[r²SCAN] monoclinic Cu3Sn4 (C2/m), shear strain of +3.38% between the [100] and [010] directions: lowest optical phonon at the zone centre (negative if imaginary) = 66.86 cm⁻¹
[MS1] α-tin monosulfide, -2.25% (001) biaxial strain, out-of-plane dimension fixed (remark: doubtful: the cell may not be fully relaxed): energy relative to the unstrained cell = 5.665 meV/atom, mean in-plane stress, positive in tension = -1.737 GPa
[GGA-PBEsol] rhombohedral MgCd3SSe3 (R3m): elastic Debye temperature = 200.9 K
[GGA-PBEsol] trigonal ScTlGeF6 (P312): lowest optical phonon at the zone centre (negative if imaginary) = -86.58 cm⁻¹, mean electronic relative permittivity = 2.756, long-wavelength refractive index (mean over directions) = 1.660, birefringence (extraordinary less ordinary index) = -0.090
[PET-OMAD-S (machine-learned potential)] CaMgCdSb2 (Cm): transverse speed of sound in a polycrystal = 2.175 km/s, elastic Debye temperature = 238.0 K
[PET-OMAD-S (machine-learned potential)] TiZrW2N4 (Amm2) (remark: without LO-TO splitting): top optical phonon = 669 cm⁻¹
[PET-MAD-S 1.6 (machine-learned potential)] tetragonal HfZn2Ge (P4/mmm): volume = 16 Å³ per atom
[LDA] CsO4Br (F-43m): energy of formation = -0.7 eV per atom
[GGA-PBEsol] MgCd3Pb2O8 (R-3m): volume = 14 Å³ per atom
[RPA@r2SCAN] orthorhombic CoCuAl2 (Imm2) (remark: doubtful: it includes the strain energy of another functional's geometry): energy of formation = -0.3 eV per atom
[LDA] monoclinic Na2ScAsS4 (P2/m): energy of formation = -1.3 eV per atom
[PET-OMAD-S (machine-learned potential)] α-zirconium monosilicide (Pnma) (remark: without LO-TO splitting): top optical phonon = 392 cm⁻¹
[GGA-PBEsol] triclinic Bi2Sb4O8Se (P-1), in the unit cell of Bi2Sb4O8S: lowest optical phonon at the zone centre (negative if imaginary) = 64.32 cm⁻¹
[PET-OMAD-S (machine-learned potential)] orthorhombic Ca2SnS3 (Immm): bulk modulus = 59 GPa
[GGA-PBEsol] MgHfF6 (Fm-3m): shear modulus (Hill average) = 38.17 GPa, Young's modulus (Hill average) = 98.54 GPa, elastic constant C11 = 192.6 GPa, elastic constant C12 = 21.51 GPa, elastic constant C44 = 20.70 GPa
[HSE] tetragonal NbV2Al (I4/mmm): energy of formation = -0.2 eV per atom
[GGA-PBEsol] trigonal Hf2Nb2CN3 (P-3m1): volume = 11 Å³ per atom
[GGA-PBEsol] rhombohedral CdInAsTe (R3m): bulk modulus = 47 GPa
[rVV10] rhombohedral Nb3MoS8 (R3m), -3% (0001) biaxial strain: lattice constant a = 6.480 Å, lattice constant c = 18.44 Å, density = 4.688 g/cm³, mean distance to the nearest neighbour = 2.451 Å, shortest distance from Nb to its first shell of neighbours = 2.462 Å, longest distance from Nb to its first shell of neighbours = 2.479 Å
[r²SCAN] tetragonal Hf2TiSiO8 (I-4m2), at p = 3 GPa: lowest optical phonon at the zone centre (negative if imaginary) = 108.3 cm⁻¹, mean lattice thermal conductivity at 300 K = 5.600 W/(m K), lattice thermal conductivity across the c axis at 300 K = 5.540 W/(m K), lattice thermal conductivity along the c axis at 300 K = 5.720 W/(m K), mean lattice thermal conductivity at 300 K with a single isotope of each element = 5.614 W/(m K)
[r²SCAN] trigonal InGaP2 (P3m1): lattice constant a = 4.000 Å, lattice constant c = 6.620 Å, density = 4.461 g/cm³, mean distance to the nearest neighbour = 2.413 Å, shortest distance from Ga to its first shell of neighbours = 2.362 Å, longest distance from Ga to its first shell of neighbours = 2.426 Å
[GGA-PBEsol] monoclinic sodium zirconate (C2/c): theoretical band gap = 3.8 eV
[GGA-PBEsol] tetragonal CaMg2Ag2 (I4/mmm): energy of formation = -0.2 eV per atom
[HSE] Ag2HgSnS4 (I-42m): mean electron mass = 0.13 electron masses
[HISS] Mn2FeZn (P4/mmm) (remark: doubtful: it relaxed to a cell whose proportions differ from the given one's by over 8%): density of states within about 0.2 eV of the Fermi level = 0.213 states/eV per atom, spin polarisation near the Fermi level = 18.14 %, largest spin moment on one atom = 4.247 μB
[GGA-PBEsol] monoclinic Ba2SmZrO6 (C2/m): elastic Debye temperature = 366.1 K
[HSE] monoclinic VPd2Ni2 (C2/m): bulk modulus = 196 GPa
[HISS] tetragonal RuAl2 (I4/mmm), +0.75% strain applied along the [001] axis: energy relative to the unstrained cell = 0.539 meV/atom, uniaxial stress, positive in tension = 1.767 GPa
[r²SCAN] tetragonal B7N5P2 (I-4m2), at p = 5 GPa: theoretical smallest direct gap = 1.337 eV
[HSE06+D3] trigonal beryllium sulfide (P-3m1), -3% (0001) biaxial strain: volume = 15 Å³ per atom
[GGA-PBEsol] rhombohedral Sc5C (R-3m): energy of formation = -0.2 eV per atom
[PET-OMat-S (machine-learned potential)] trigonal W5MoN6 (P3m1): shear modulus (Hill average) = 81.61 GPa, Young's modulus (Hill average) = 223.9 GPa, elastic constant C11 = 376.2 GPa, elastic constant C12 = 232.9 GPa, elastic constant C13 = 194.2 GPa, elastic constant C33 = 690.8 GPa